DFT results

formula  symmetry  case  method  300 K lattice-scattering resistivity in the basal plane [μΩ-cm]  phonon-induced electrical resistivity in the c direction at 300 K [μΩ-cm]  e-ph coupling constant  mean free path of electrons at 300 K [nm]  experiment
B3N2As  P3m1  at a pressure of 6 GPa  r²SCAN  19.47  35.01  0.305  14.72  -
titanium(III) nitride (TiN)  P63/mmc  hexagonal wurtzite as starting point  r²SCAN  24.34  12.76  0.723  5.131  TiN (face-centred cubic, Fm-3m): resistivity = 21.7 μΩ cm; TiN (rock-salt, Fm-3m): resistivity = 25 μΩ cm
TiTaAlN  P-6m2  -  r²SCAN  20.11  72.49  0.382  5.921  -
MoTi5C4Si2  P3m1  -  r²SCAN  24.46  44.26  0.373  7.163  -